Calculated properties

formula  symmetry  functional  remark  maximum zone-center phonon frequency (no LO-TO splitting) [cm^-1]
lanthanum iridium oxide (La4IrO7)  No. 12  SevenNet-0 (machine-learned potential)  without LO-TO splitting  569